Ru in P63/mmc, F-N pair (F off-centre on a vacant Ru site and interstitial N), 96-site supercell, 3.54 Å apart, sharing no host neighbours, F beside 3 Ru, N beside 6 Ru | DFT (r2SCAN) | shortest N-Ru distance 1.97 Å